LaAgOS [P4/nmm], (100) surface, 4.1 Å film
functional: PBEsol
electron affinity: 3.1 eV

SnSi₃S₈ [C2]
functional: PET-OMAD-S (machine-learned potential)
E_f: -0.6 eV per atom

ZrHf [P6̄m2], (112̄0)-oriented surface, 4.8-Å-thick slab
functional: PBE
⟨dNN⟩: 2.974 Å
film thickness measured between the outermost atomic centers: 3.036 Å
closest atom–atom distance: 2.939 Å

InSc₄N₅ [C2/m]
functional: PBEsol
electron band mass: 0.40 m_0

Al₄SbPAs₂ [Pm]
functional: LDA
calculated largest Eg near the Fermi energy: 0.563 eV
calculated HOMO-LUMO gap: 0.563 eV

NiSi [Pmmn]
functional: vdW-DF2
mean density of states in a window of roughly ±0.2 eV centred on EF: 0.270 states/eV per atom
mean magnitude of the group velocity on the Fermi surface: 5.866 10⁵ m/s

Na₃Cl₂Br [C2/m]
functional: HSE06@PBE
calculated Eg: 5.7 eV

Pt₁₀SrBa [P6/mmm]
functional: MACE-MPA-0 (machine-learned potential)
elastic stiffness c44: 66.83 GPa
maximum zone-centre vibrational frequency of the computational cell: 199.0 cm-1
energy of mixing ΔE_mix (reference states: BaPt₅ and SrPt₅, both in space group P6/mmm): 4.016 meV per atom
isotropic Poisson ratio (VRH): 0.330
polycrystalline longitudinal elastic wave velocity vl: 3.980 km s⁻¹
vt (polycrystal): 2.004 km s⁻¹